{"formula": "the reaction MoO2(acac)2* → MoO(acac)2* + O* on Mo(110) precovered with 1.1 acac per nm²", "case": "1.75 nm² cell, acac: acetylacetonate", "xc": "rev-vdW-DF2", "remark": "this method missed its lab check on clean surfaces' barriers; the saddle has no imaginary mode on a rigid slab; the search may have missed a lower arrangement of the layer; the clean surface's value is doubtful", "ΔΔE_TS (covered − clean, each vs. gas phase) [eV]": -0.01}
{"formula": "CH3CH(CH3)OH* → CH3CH(CH3)O* + H* on Rh(111) precovered with 1.3 hfac nm⁻²", "case": "1.57 nm² cell, hfac: hexafluoroacetylacetonate", "xc": "RPBE//rev-vdW-DF2", "remark": "the barrier may be too high, as the path starts above the reactants' lowest state; the clean surface's cell may differ in width", "ΔΔE_TS (covered − clean, each vs. gas phase) [eV]": 0.02}
{"formula": "the reaction Ir(cod)(Cp)* → Ir(cyclo[CCHCHCHCH])(cod)* + H* on Ir(111) precovered with 1.2 (Cp) per nm²", "case": "1.61 nm² cell, cod: 1,5-cyclooctadiene", "xc": "RPBE//rev-vdW-DF2", "remark": "it binds differently on the clean surface", "ΔΔE_TS (covered − clean, each vs. gas phase) [eV]": 0.58}
{"formula": "CH3CH2OH* → CH3CHOH* + H* step on an Ru(0001) slab with 3.1 Me-amd per nm² already adsorbed", "case": "1.59 nm² cell, Me-amd: N,N'-dimethylacetamidinate", "xc": "rev-vdW-DF2", "remark": "this method missed its lab check on clean surfaces' barriers; it binds differently on the clean surface; the clean surface's cell may differ in width", "ΔΔE_TS (covered − clean, each vs. gas phase) [eV]": 0.81}
{"formula": "elementary step Ti(CH3)Cl3* → Ti(CH2)Cl3* + H* on C54-phase TiSi2(111) (Si termination) with H pre-adsorbed at 17.6 per nm²", "case": "1.36 nm² cell", "xc": "r²SCAN+rVV10//rev-vdW-DF2", "remark": "the same calculation in rev-vdW-DF2 missed its lab check on clean surfaces' barriers; the layer has a lower arrangement that the search missed; the surface itself rearranges; the layer rearranges into a higher form than its reference, and a lower one may exist; the search may have missed a lower arrangement of the layer; may include a further rebuilding of the surface; the clean surface was searched harder than the layer", "ΔΔE_TS (covered − clean, each vs. gas phase) [eV]": 0.85}